Computed values

triclinic ZrTiNb2O6N2 (P-1) by Meep, on r²SCAN with the gap of HSE06 => efficiency of one zone of a flat lens at a wavelength of 532 nm 74 %